Calculated properties

## (11-23) huntite-type yttrium gallium borate surface, terminated by half a plane of O over half a plane of Ga, B, 2 O, half a plane of O, O, half a plane of B, Ga, 2 O, 2 O, B (out of BO) and 2 Ga, from the bulk band edges
r2SCAN meta-GGA results
ionization energy: 7.75 eV

## AgCuCdGeSe4 [#82], Cr replacing Cu
r2SCAN+rVV10 with HSE06 band edges results
remark: further charges may be stable
transition level above valence band (+1/0): 0.75 eV
transition level below conduction band (+1/0): 0.06 eV

## (10-10) La3CoInS7 surface [#173], terminated by half a plane of Co over S, from the bulk band edges
r2SCAN meta-GGA results
ionization energy: 5.69 eV

## Fe(BF4)F [C2/c], (110) surface, ending in F over BF, from the bulk band edges
r2SCAN+U results
ionization energy: 7.67 eV